Within v2-sregTM, Co3Al3Si (space group R-3m) is found to have a DOS near E$_F$ (about ±0.4 eV) of 0.435 states/eV per atom, a spin polarization near the Fermi level of 13.45 % and a highest spin magnetic moment among all atomic sites of 0.425 μB.
Within r2SCAN, the (100) face of ZrNbSb (space group Pnma) (d$_{slab}$ = 14.7 Å) is found to have a DOS near E$_F$ (about ±0.2 eV) of 0.643 states/eV per atom.
The (010) face of MgVO$_3$ (space group Cmcm) (d$_{slab}$ = 20.3 Å) was studied in HSE06, where its ionization energy equals 6.66 eV.
Within HSE03, the (11-20) face of InGa$_2$BAs$_4$ (space group R3m) (d$_{slab}$ = 3.9 Å) is found to have a computed min. direct gap of 2.152 eV.
The (100) face of HfZrCoAs (space group P2$_1$/m) (d$_{slab}$ = 9.9 Å) was studied in PBEsol, where its DOS near E$_F$ (about ±0.2 eV) equals 0.756 states/eV per atom.
Within HSE06, Al substituting for Mg (site 1 of 3) in Mg3Ga2SnO8 (space group Cm) (1 in 6) (remark: doubtful: it includes the strain energy of another functional's geometry) is found to have a ΔE$_{sub}$ of 0.05 eV.
The (11-20) face of Ti$_2$CoNi$_2$Si$_4$ (space group P3m1) (d$_{slab}$ = 5.8 Å) was studied in r²SCAN+rVV10, where its specific surface energy equals 2.38 J/m^2.
CrRu$_3$Al$_2$ (space group Cmmm) was studied in r2SCAN, where its net spin moment equals 0.18 μB per atom.